First-principles data

With LDA, we obtain for NaLi2TlI4 [Cmmm, No. 65] (remark: doubtful: the cell and its end members may not have kept one structure) a mixing enthalpy with respect to Cmmm Na3TlI4 and Cmmm Li3TlI4 of 32.42 meV per atom.